crystal  symmetry  functional  double refraction  optical refractive index
Cu2NiSiO5  C2/m  HSE06, on the structure from r2SCAN+U, of the electrons alone, at long wavelengths  0.087  1.904